Calculated properties

La$_2$Sn$_2$O$_7$ pyrochlore; LDA; calculated direct gap E$_g$,dir: 2.801 eV; vs expt.: optical gap 3.93 eV (cubic, hydrothermal powder, 13 nm crystallites, from absorption edge, UV-vis diffuse reflectance)
GeTi$_2$O$_6$ in C2; PBE; calculated direct gap E$_g$,dir: 3.737 eV